First-principles data

[rSCAN] Hg2MgSeTe2 (100) in #119, film 6.9 angstroms in thickness: ionization potential (IP) = 5.47 eV
[r2SCAN+D3(BJ)] Mo2S3Se in C2/m, sheet, 3 layers (remark: doubtful): ionization potential (IP) = 5.18 eV
[LDA] ZrSSe in #160, two-dimensional (2D) nanosheet, layer count 1 (remark: doubtful): ionization potential (IP) = 6.66 eV
[PBE+D3(BJ)] WSeTe in #186, two-dimensional (2D) nanosheet, 2L (remark: doubtful): ionization potential (IP) = 4.03 eV
[LDA] LiInBr2I2 in #10, two-dimensional (2D) nanosheet, 2L: ionization potential (IP) = 6.63 eV
[PBE] chalcostibite-type copper antimony diselenide (010), film 4.0 angstroms in thickness: ionization potential (IP) = 4.89 eV [observed: CuSbSe2 (Pnma): ionisation energy = 4.88 eV (hydrazine solution-processed film)]
[PBEsol+D3] barium lead arsenide Ba2PbAs2 in #36, (100)-oriented surface, film 8.9 angstroms in thickness: ionization potential (IP) = 3.05 eV
[PBE] Hg2P3Cl in C2/c, (001) surface, 3.7 Å film: ionization potential (IP) = 5.21 eV
[LDA] corundum-type In2O3 in R-3c, (0001) surface, 9.8 Å film: ionization potential (IP) = 6.80 eV [observed: In2O3 (Ia-3): ionisation energy = 8.15 eV]
[PBEsol] indium gallium arsenide In2GaAs3 in #119, (100)-oriented surface, film 4.2 angstroms in thickness: ionization potential (IP) = 5.06 eV
[revPBE+D3(BJ)] ordered Mg0.5Zn0.5O (010) in #26, film 17.0 angstroms in thickness: ionization potential (IP) = 5.86 eV
[PBE] ordered Ge0.5Si0.5O2 (110) in #20, film 10.2 angstroms in thickness: ionization potential (IP) = 8.34 eV